Compound; Space group; System; Theory; Result
CaAlO(BO3); #37; -; r2SCAN meta-GGA; "electronic dielectric constant 2.55; frequency of the lowest Γ-point optical mode 83 cm^-1; max. Gamma-point phonon frequency (incl. LO/TO splitting) 1389 cm^-1"
KSbSeS; #9; (010) facet; r2SCAN+rVV10; ionization potential (IP) 5.02 eV